First-principles data

germanium oxide (GeO2) in Ama2, orthorhombic
functional: DFT-PBEsol
K_0: 29 GPa
experimental value: GeO2 (tetragonal, P42/mnm): bulk modulus = 259 GPa